Computed values

DFT (r2SCAN) predicts that a (001)-oriented surface of tetragonal Ba5Sr2O5(O2)2 (I4/mmm) has a H2O adsorption energy of -0.42 eV.